{"compound": "bare (101̄0) β-Si₃N₄", "system": "surface Si atom (bonded to 3 N, and to Cl of the adsorbate; 0.2 Å above the adsorbate-free surface's top heavy atom) beside intact adsorbed SiCl4, adsorbed at an areal density of 0.76/nm²", "method": "r2SCAN+rVV10", "remark": "at best metastable, as a reacted form is lower", "shortest Si–N bond [angstrom]": 1.65, "longest Si–N bond length [angstrom]": 1.67, "surface–adsorbate Si–Cl bond length [angstrom]": 2.39}
{"compound": "reaction TiCpCl3* + SiCl3* → TiCpCl2* + SiCl4* on Si/Ti-terminated Ti5Si3(0001)", "method": "harmonic transition-state theory on r2SCAN+rVV10//rev-vdW-DF2", "remark": "the same calculation in rev-vdW-DF2 missed its lab check on barriers; run without spin, with rev-vdW-DF2's change with spin added; the program warned about an electronic state; an adsorbate's ring lies on the surface, and has nearly left its metal; close to its periodic image, so may depend on the cell's size; only an estimate, as no saddle converged", "lg(k_rev/s⁻¹) at 300 °C, site-normalised, unit coverages": -5.2}
{"compound": "titanium nitride (TiN)", "space_group": "Fm3̄m", "system": "periodically ordered alloy containing 1 W_Ti per 8 Ti lattice sites, neutral Ti7WN8 cell of symmetry Fm-3m, in tension along [100], other stresses relaxed", "method": "DFT (r2SCAN)", "ε_trans (⊥ load, ⊥ [010]) at ε_axial = +1% [%]": -0.2, "ε_trans (⊥ load, ⊥ [010]) at ε_axial = +2.5% [%]": -0.4, "ε_trans (⊥ load, ⊥ [010]) at ε_axial = +5% [%]": -0.8, "ε_trans (⊥ load, ⊥ [010]) at ε_axial = +7.5% [%]": -1.1, "ε_trans (⊥ load, ⊥ [010]) at ε_axial = +10% [%]": -1.5, "ε_trans (⊥ load, ⊥ [010]) at ε_axial = +12.5% [%]": -1.8}
{"compound": "amorphous In-Ga oxide (In:Ga = 3:1)", "system": "O atom (of a hydroxyl; neighbours In at 2.13 Å (which has 6 O), Ga at 2.20 Å (5 O), In at 2.25 Å (6 O); H at 0.974 Å; 0.97 Å from the defect) at interstitial H (charge +1; as a hydroxyl; nearest metals Ga at 2.2 Å, In at 2.6 Å, In at 2.6 Å, In at 2.7 Å and In at 2.7 Å), 1 eV broadening, energy scale calibrated to ZnO's measured peak", "method": "r2SCAN with a full core hole", "remark": "such values missed their lab check; a learned potential made the glass", "O K-edge XANES peak energy (peak 5 of 5) [eV]": 544.8}
{"compound": "amorphous In-Ga oxide (In:Ga = 1:2)", "system": "O atom (bonded to 1 In and 2 Ga; 3.31 Å from the defect) at interstitial H (charge -1; as H on metal; nearest metals Ga at 1.8 Å, In at 2.0 Å, In at 2.7 Å, Ga at 3.2 Å and In at 3.4 Å)", "method": "HSE06 on r2SCAN geometries", "remark": "such values missed their lab check; a learned potential made the glass; usually not the lowest form at this charge", "C_Q(¹⁷O) [MHz]": 5.48}
{"compound": "SiO₂(101) (α-cristobalite, 4.9 single silanols/nm²)", "system": "band of the symmetric N-C stretch of CH3 bonded to N (2 modes per cell) at the reacting site after the step O-H* + HfCp(NMe2)3 → O-Hf(C5H5)(NMe2)2* + HNMe2, in-plane cell area of 1.6 nm²", "method": "r2SCAN+rVV10", "remark": "the product may have lower forms", "mean internuclear distance r of the bonds taking part in the stretch [angstrom]": 1.458, "longitudinal interatomic force constant (Cartesian IFC) of the bond [eV/Å²]": 19.3, "band composition (share of the assigned motion) [%]": 76}
{"compound": "gallium nitride (GaN)", "system": "silicon at the gallium position paired with manganese at the gallium position, charge +1, Cs symmetry, local vibrational mode: the 8th highest of 8, in a phonon gap", "method": "DFT (r2SCAN)", "remark": "its lab check passed, but had no case like this", "ω_harm [cm^-1]": 387, "harmonic LVM frequency ω with ³⁰Si instead of ²⁸Si as the defect Si atom [cm^-1]": 382}
{"compound": "amorphous Ga-Zn oxide (Ga:Zn = 1:2)", "system": "Zn atom (bonded to 4 O; 3.71 Å from the defect) at an O vacancy with one H 4.0 Å away (charge -1; as H on metal; the missing O was bonded to 1 Ga and 2 Zn; the metals nearest to the vacant site are Zn at 1.4 Å, Zn at 1.7 Å, Ga at 2.1 Å, Ga at 3.1 Å and Zn at 3.2 Å)", "method": "DFT (r2SCAN)", "remark": "such values missed their lab check; a learned potential made the glass; metals trap two of the electrons, and in HSE06 such forms are almost never as stable as charge +1", "electric quadrupole interaction constant C_Q(⁶⁷Zn) [MHz]": 44.1, "asymmetry parameter of the nuclear quadrupole interaction": 0.20}